Computed values

With HSE06, we obtain for As substituting for Cu in Cu3N [Pm-3m] (1 in 24) a computed gap between filled and empty levels of 0.000 eV. With r2SCAN, we obtain for MgZr3Rh4 [R-3m] a density of states within about 0.4 eV of the Fermi level of 0.723 states/eV per atom. Calculations on the (010) surface of Ca2YAu2AgIn3 [Amm2] (20.3 Å film) with PBEsol yield a surface energy of 1.0 J/m². Calculations on a (11-20)-oriented slab of La4N2O (about 9 Å thick (on the ordered crystal's own axes), with Gd for the outermost La) with HSE06 yield a net moment of 1.7 μB per atom.